Simulation summary

Q: What does RPBE give for diffusion of interstitial F in Ni (Fm-3m, cubic) (ferromagnetic, highest transition state on the 3D diffusion path, F with 6 Ni neighbors)?
A: The QTAIM atomic charge q(F) is -0.73 e, the F Bader volume is 7.8 Å^3, the local magnetic moment on F is 0.08 Bohr magnetons and the Δμ_tot relative to the defect-free crystal is 0.1 Bohr magnetons.

Q: What does harmonic transition-state theory on r2SCAN+rVV10//rev-vdW-DF2 give for the reaction Ta((CH3)3CN)(N(CH3)2)(NH2)* → Ta((CH3)3CN)(N(CH3)2)(NH)* + H* on N-terminated ε-TaN(10-11) (remark: the same calculation in rev-vdW-DF2 missed its lab check on barriers)?
A: The lg(k_fwd/s⁻¹) at 200 °C is 4.7, the lg(k_fwd/s⁻¹) at 300 °C is 6.2, the lg(k_fwd/s⁻¹) at 400 °C is 7.3 and the log₁₀(k_−1/s⁻¹), reverse step, per site with θ = 1 for each reacting adsorbate, T = 300 °C is -4.5.

Task: estimate the r2SCAN result for a Zn atom (neighbours O at 1.92, 1.93 and 1.96 Å; H at 1.70 Å; nearest metal Zn at 2.79 Å; 1.7 Å from the defect) at an O vacancy holding two H (charge +1; as two H on metals; the missing O was bonded to 1 Ga and 2 Zn; nearest metals Ga at 1.9 Å, Zn at 2.0 Å, Zn at 2.2 Å, Zn at 3.2 Å and Ga at 3.3 Å) in In-Ga-Zn oxide (amorphous, 1:1:2 metal atomic ratio) (remark: a learned potential made the glass; the structure isn't a minimum in HSE06; the isotropic part lacks core polarization; this form is never the stable one in HSE06).
Answer: Fermi contact term a_iso for ⁶⁷Zn -5.4 MHz, smallest-magnitude principal component of the zinc-67 hyperfine interaction -11.6 MHz, ⁶⁷Zn hyperfine principal value (intermediate in magnitude) 15.1 MHz and ⁶⁷Zn hyperfine tensor eigenvalue of greatest magnitude -19.6 MHz

Q: What does HSE06 give for F on O's site in amorphous In-Ga-Zn oxide (In:Ga:Zn = 10:1:1) (at an O site originally bonded to In at 2.08 Å, Zn at 2.09 Å, In at 2.11 Å, In at 2.52 Å, Fermi level at the conduction band minimum, against ½F2 and ½O2) (remark: a learned potential made the glass; not checked against measurements; one site in one model; may include the glass's own relaxation; the ion has left its site, so it's more like an interstitial near a neutral vacancy)?
A: The energy required to form the defect in charge state -1 is 0.45 eV.

Task: estimate the B2GP-PLYP-D3(BJ)//ωB97X-D3(BJ) result for gaseous Mo(MeCp)(CO)(NO) (name: carbonyl(methylcyclopentadienyl)(nitrosyl)molybdenum) (remark: not checked against measurements; the double hybrid and the other functionals disagree; spin-contaminated).
Answer: vertical IP 7.98 eV and adiabatic ionization energy (AIE) 7.87 eV

Task: estimate the r2SCAN result for the 13 O atoms (those within 4 Å of the defect) at an O vacancy (charge +2; the missing O was bonded to 2 Ga and 1 Zn; nearest metals Zn at 2.0 Å, Ga at 2.2 Å, Ga at 2.3 Å, Ga at 2.5 Å and Ga at 3.3 Å) in amorphous In-Ga-Zn oxide (In:Ga:Zn = 2:1:1) (remark: not checked against measurements; a learned potential made the glass; without the cell's charged background, about 0.2 eV higher per unit of positive charge).
Answer: mean initial-state ΔEB(O 1s) relative to the same atoms with no defect 0.36 eV

Task: estimate the r2SCAN+rVV10 result for a surface Si atom (bonded to 2 Si and 4 Ti, and to C of the adsorbate; level with the adsorbate-free surface's top heavy atom) beside reacted hexafluorobutadiene (split into C4F3 (on Si and Ti) and 3 × F (on Ti)) on pristine (001) facet of C54-type TiSi2 (surface coverage 0.64 nm⁻²) (remark: the thin slab distorts; the surface is metastable, as it has a lower form; other products may be lower).
Answer: smallest bond length d(Si–Si) 2.54 Å, maximum bond distance r_max(Si–Si) 2.58 Å, shortest Si–Ti bond length 2.57 Å, largest bond length d(Si–Ti) 2.97 Å and interatomic distance of the Si-C bond (substrate to adsorbate) 1.89 Å

Q: What does PBEsol give for Co2Al9 (P21/c) (r2SCAN structure, axes a < b < c)?
A: The average carrier speed at the Fermi level is 5.15 ×10⁵ m/s.

Q: What does r2SCAN give for a Zn atom (bonded to 4 O; 3.10 Å from the defect) at interstitial H (charge -1; as a hydroxyl; nearest metals Zn at 2.4 Å, Zn at 2.4 Å, Zn at 2.6 Å, Zn at 2.8 Å and Zn at 2.9 Å) in amorphous In-Zn oxide (In:Zn = 1:5) (remark: not checked against measurements; a learned potential made the glass; it may ionize in a larger cell; metals trap two of the electrons, and in HSE06 such forms are almost never as stable as charge +1; includes a lasting rearrangement of the glass; without the cell's charged background, about 0.2 eV higher per unit of positive charge; with the core hole its sign may differ)?
A: The ΔEB(Zn 1s, initial state) with respect to the pristine-film Zn average is -0.16 eV and the initial-state Zn 1s core-level binding energy shift relative to the same atom in the defect-free structure is 0.12 eV.

Q: What does LAK on r2SCAN geometries give for an O atom (bonded to 1 In, 1 Ga and 2 Zn at 1.82 to 2.37 Å) in amorphous In-Ga-Zn oxide (In:Ga:Zn = 1:2:1) (defect-free, quenched sample 3) (remark: such values missed their lab check; a learned potential made the glass)?
A: The C_Q(¹⁷O) is 3.39 MHz.

Q: What does DD-PBE0 on HSE06 geometries give for a complex of a substitutional C impurity and a substitutional Zn impurity in diamond cubic Si (Fd-3m, cubic) (charge 0, spin 1, about C3v symmetry, nucleus: Si with 4 Si at 2.35 to 2.37 Å, 2.35 Å from the atom with the most spin, mean of 3 alike) (remark: the isotropic part lacks core polarization)?
A: The isotropic hyperfine interaction with the ²⁹Si nucleus is 3.08 MHz and the axial spin-dipolar term b of the ²⁹Si A-tensor (A∥ = a_iso + 2b) is -0.62 MHz.

Q: What does HSE06 give for diffusion of interstitial Mn in monoclinic Ga2O3 (path: the lowest for long-range travel along one line, charge +3) (remark: not checked against measurements)?
A: The migration energy is 0.57 eV.